DFT results

[DFT-r2SCAN] Mg2Pd8Te (space group Immm, #71): N(E_F) with SOC = 0.33 per eV per atom
[DFT-r2SCAN] Pt8Ag (space group P-31m, #162): N(E_F) with SOC = 1.33 per eV per atom